Computed values

We ran r2SCAN on vacancy-compensated, anion-doped Pca2₁ HfO2 with N on 3.12% of anion sites and 1.56% of O sites empty ((001) layer strained 0% along both in-plane axes, Hf32O61N2 cell, single ferroelectric domain, long axis labeled 1, polarized along axis 3 relative to the fluorite structure) (remark: not checked against measurements) and found that its elastic stiffness C11 is 392 GPa, its elastic stiffness C22 is 411 GPa, its elastic stiffness C33 is 418 GPa, its elastic stiffness C23 is 136 GPa, its elastic stiffness C13 is 115 GPa and its elastic stiffness C12 is 150 GPa.

We ran LDA on polar o-HfO2 with 6.25% of the cations replaced by La and 1.56% of the O sites left vacant as compensation (Hf30La2O63 SQS (one configuration), (111) film, in-plane strain +3% biaxial, single domain, long axis labelled 1, polarization axis labelled 3 with its sense taken from the fluorite parent) (remark: not checked against measurements) and found that its elastic stiffness C11 is 250 GPa, its elastic stiffness C22 is 342 GPa, its elastic stiffness C33 is 349 GPa, its elastic stiffness C23 is 101 GPa, its elastic stiffness C13 is 66 GPa and its elastic stiffness C12 is 80 GPa.

We ran LDA on polar o-ZrO2 with 12.5% of the cations replaced by Sc and 3.12% of the O sites left vacant as compensation (Zr28Sc4O62 SQS (one configuration), (001) film, in-plane strain +2% biaxial, single domain, long axis labelled 1, polarization axis labelled 3 with its sense taken from the fluorite parent) (remark: not checked against measurements) and found that its elastic stiffness C11 is 290 GPa, its elastic stiffness C22 is 364 GPa, its elastic stiffness C33 is 368 GPa, its elastic stiffness C23 is 120 GPa, its elastic stiffness C13 is 105 GPa and its elastic stiffness C12 is 97 GPa.

When Sc,Mo-codoped polar orthorhombic HfO2 (Pca2₁) with 12.5% Sc and 6.25% Mo on the cation sites (unstressed, one Hf26Sc4Mo2O64 special quasi-random structure, single-domain, long axis labelled 1, positive 3 along the polarization relative to the fluorite parent phase) is calculated with r2SCAN (remark: not checked against measurements), the elastic stiffness C11 is 302 GPa, the elastic stiffness C22 is 372 GPa, the elastic stiffness C33 is 381 GPa, the elastic stiffness C23 is 116 GPa, the elastic stiffness C13 is 79 GPa and the elastic stiffness C12 is 108 GPa.